CoNiSi2 in P21, on the lattice of CoPtSi2 | LAK | electronic DOS in a window of about ±0.2 eV centered on the Fermi energy: 0.468 states/eV per atom